Calculated properties

r2SCAN on r2SCAN+rVV10 geometries run on Ru(0001) with one hcp-bound O atom per four top-layer Ru atoms (2×2 periodicity), surface Ru atom (bonded to 9 Ru, and to Si of the adsorbate; 1.2 Å below the adsorbate-free surface's top heavy atom) beside intact adsorbed SiF2, adsorbed at an areal density of 0.99/nm² (remark: a bond of the surface opens) finished: Bader charge of Ru (ground state) = -0.32 e, Bader charge of Ru (with the core hole, counting its charge) = -0.61 e